Formula & Space group & Case & Method & Remark & Result \\
\hline
Ti2PtCuAl2 & P-6m2, #187 & substitutional Hf impurity at the Ti site, sublattice concentration 1/16 & AM05 & doubtful: the cells may differ in a second way, such as a distortion that only some of them made, so their differences needn't come from the stated change & D(E) averaged from about 0.4 eV below to about 0.4 eV above E_F 0.730 states/eV per atom \\
AgCuZn2 & I-4m2, #119 & - & DFT-HSE06 & - & D(E) averaged from about 0.4 eV below to about 0.4 eV above E_F 0.176 states/eV per atom \\
V2W3Sn & Cmmm, #65 & - & TM & - & D(E) averaged from about 0.4 eV below to about 0.4 eV above E_F 0.670 states/eV per atom \\
L21 MgNi2Sb & - & - & HISS & - & D(E) averaged from about 0.4 eV below to about 0.4 eV above E_F 0.278 states/eV per atom \\
Mn7Fe & Fm-3m, #225 & - & BLYP & - & D(E) averaged from about 0.4 eV below to about 0.4 eV above E_F 1.528 states/eV per atom; maximum atom-resolved spin moment 0.001 Bohr magnetons \\
VSnS4 & P2/c, #13 & neutral S monovacancy (next to 2 Sn and 1 V), simulation box of 24 atoms & TASK & - & D(E) averaged from about 0.4 eV below to about 0.4 eV above E_F 0.271 states/eV per atom; spin polarization ratio near the Fermi energy 99.67 %; total spin moment per cell 6 Bohr magnetons; maximum atom-resolved spin moment 1.889 Bohr magnetons \\
La2AgBi & P4/mmm & - & r2SCAN+SOC & - & D(E) averaged from about 0.4 eV below to about 0.4 eV above E_F 0.850 states/eV per atom \\
TiMoSe2Te2 & P3m1, #156 & - & rev-vdW-DF2 & - & D(E) averaged from about 0.4 eV below to about 0.4 eV above E_F 0.443 states/eV per atom \\